1. CuBe₄ (I-4, tetragonal): r²SCAN energy of formation -0.1 eV per atom
2. LaIrTe (Pnma, orthorhombic): r²SCAN energy of formation -1.1 eV per atom
3. HfTi₂TaN₄ (C2/m, monoclinic): r²SCAN energy of formation -1.7 eV per atom
4. Hf2BeB3 (Fmmm): r²SCAN energy of formation -0.9 eV per atom
5. Rb2W3O9(SeO3) (P63): r²SCAN energy of formation -2.1 eV per atom
6. V₅CN₄ (P-6m2, hexagonal): PBEsol energy of formation -1.1 eV per atom
7. Cu4Ge2HI4Br (P3m1): HSE06+D3 energy of formation -0.2 eV per atom
8. BiBr₃ (bismuth tribromide) (R-3c, rhombohedral): r²SCAN energy of formation -0.8 eV per atom [experiment: BiBr3 (P21/c): formation enthalpy = -276.1 kJ/mol, or -0.7154 eV/atom (298 K)]
9. BiAlS₃ (Pnma, orthorhombic): r²SCAN energy of formation -0.8 eV per atom
10. Na₄NiPtO₄ (Pmmm, orthorhombic): r²SCAN energy of formation -1.3 eV per atom
11. Sr₃Ti₃O₈ (Pmma, orthorhombic): r²SCAN energy of formation -3.3 eV per atom
12. HfPtZn2 (Fm-3m): r²SCAN energy of formation -0.5 eV per atom
13. GaV12O6 (R-3): PBEsol energy of formation -1.3 eV per atom
14. Sn₇Sb₂Te₂ (R-3m, rhombohedral): PBEsol energy of formation -0.1 eV per atom
15. Mg3Zr4N7 (R3): r²SCAN energy of formation -1.7 eV per atom
16. Pr₃Ge₂Br (P-3m1, trigonal): r2SCAN+rVV10 energy of formation -1.2 eV per atom
17. KAlTaN₃ (Cc, monoclinic): r2SCAN+rVV10 energy of formation -1.2 eV per atom
18. RbSn₂B₇N₇(PF₆)F₄ (Pc, monoclinic): HSE06 energy of formation -2.0 eV per atom
19. RuSi (ruthenium monosilicide) (P-6m2, hexagonal), no spin: r²SCAN energy of formation -0.5 eV per atom [experiment: RuSi (phase not stated): formation enthalpy = -67 kJ/mol (298 K)]
20. Ru4Os5Ga3Al3Si9 (P-1): PBEsol energy of formation -0.5 eV per atom
21. Zr2Te (Pnma): r²SCAN energy of formation -0.7 eV per atom
22. Mg₃P₈Te₃ (P2₁/m, monoclinic): r2SCAN+rVV10 energy of formation -0.4 eV per atom
23. C49-titanium disilicide: r2SCAN+rVV10 energy of formation -0.6 eV per atom [experiment: TiSi2 (Fddd): formation enthalpy = -42.9 kcal/mol (298 K)]
24. CrVO2(OH)2 (Pm): r2SCAN+rVV10 energy of formation -2.0 eV per atom